formula  system  functional  remark  log10(equilibrium coverage) of the molecularly adsorbed species at 400 °C, as a fraction of sites and with reactions neglected
bare Mo(110) slab  MoF6 adsorbed on a full inhibitor layer of pyridine (bound by pyridine → C5H4N* + ½ H2; 4.6 per nm²), 1.54 nm² cell, gas at 10 Pa  transition-state theory on rev-vdW-DF2//r²SCAN+rVV10  not checked against measurements; each molecule is taken to wait as the bound ion; the adsorbed precursor is ionized, so this holds only at about one per cell; with estimated vibrations  0.0